First-principles data

r2SCAN+rVV10 run on zinc carbodiimide in I-42d finished: net magnetization = 0.00 Bohr magnetons per atom
r2SCAN+rVV10 run on Ag15GaSn7TcSe8S16 in P1 finished: net magnetization = 0.00 Bohr magnetons per atom
r2SCAN+U run on LiMg14Ni4TcO20 in P21/m (remark: the magnetic order is undecided) finished: net magnetization = 0.05 Bohr magnetons per atom
r²SCAN run on WRu3 in P-6m2 finished: net magnetization = 0.00 Bohr magnetons per atom
r2SCAN+rVV10 run on Ba2CaB2N4 in R-3m finished: net magnetization = 0.00 Bohr magnetons per atom
r2SCAN+rVV10 run on Ti2Ga3N in P-3m1 finished: net magnetization = 0.00 Bohr magnetons per atom
r2SCAN+U run on Ba4Mn3Po(PO4)8 in C2/m (remark: the magnetic order is undecided) finished: net magnetization = 0.06 Bohr magnetons per atom
r2SCAN+U run on Ni16AlSi7O32 in Cm (remark: the magnetic order is undecided) finished: net magnetization = 0.02 Bohr magnetons per atom
r²SCAN run on RePt3 in R-3m finished: net magnetization = 0.00 Bohr magnetons per atom
r²SCAN run on Tl3Ba7F23 in P-3 finished: net magnetization = 0.00 Bohr magnetons per atom
r²SCAN run on barium tetragermanate in P-6c2 finished: net magnetization = 0.00 Bohr magnetons per atom
r²SCAN run on Zr28Ti8In8Pb5SnC20Bi6Te in Cm finished: net magnetization = 0.00 Bohr magnetons per atom
GGA-PBEsol run on Ni3Be2 in R-3m finished: net magnetization = 0.00 Bohr magnetons per atom
r2SCAN+rVV10 run on Ir8As8Te3Se5 in P1 finished: net magnetization = 0.00 Bohr magnetons per atom
r²SCAN run on CsSc3Ir2Sn in I4/mmm (remark: the magnetic order is undecided) finished: net magnetization = 0.02 Bohr magnetons per atom
r²SCAN run on KLiBa2B12Se2 in C2221 finished: net magnetization = 0.00 Bohr magnetons per atom
r²SCAN run on CaGaN in P4/nmm finished: net magnetization = 0.00 Bohr magnetons per atom
HSE run on Na5Mo2O8(OH)·H2O in P21/m finished: net magnetization = 0.00 Bohr magnetons per atom
r2SCAN+U run on WAs2O7 in P1 finished: net magnetization = 0.00 Bohr magnetons per atom
GGA-PBEsol run on Cu25As2Se10 in P1 finished: net magnetization = 0.00 Bohr magnetons per atom
r2SCAN+rVV10 run on Na3Li3Sb2 in P-4m2 finished: net magnetization = 0.00 Bohr magnetons per atom
r²SCAN run on zircon-type YAsO4 in I41/amd finished: net magnetization = 0.00 Bohr magnetons per atom
GGA-PBEsol run on Hf2NbMo2C4H in C2/m finished: net magnetization = 0.00 Bohr magnetons per atom
r2SCAN+rVV10 run on PbScTe2 in R-3m finished: net magnetization = 0.00 Bohr magnetons per atom
r²SCAN run on NaFe4As2 in P42/mnm finished: net magnetization = 0.00 Bohr magnetons per atom
r²SCAN run on CaY2Be2Si2O10 in P21/c finished: net magnetization = 0.00 Bohr magnetons per atom
rev-vdW-DF2 run on HgC12F23 in P-1 finished: net magnetization = 0.00 Bohr magnetons per atom
r2SCAN+rVV10 run on Ga17O21N3 in Cm finished: net magnetization = 0.00 Bohr magnetons per atom
rev-vdW-DF2 run on hcp Xe in P63/mmc finished: net magnetization = 0.00 Bohr magnetons per atom
r²SCAN run on CdS2 in Pnnm finished: net magnetization = 0.00 Bohr magnetons per atom
r²SCAN run on Rb3Bi2(PO4)3 in Ia-3d finished: net magnetization = 0.00 Bohr magnetons per atom
r²SCAN run on RbTi3N4 in P63/mmc finished: net magnetization = 0.00 Bohr magnetons per atom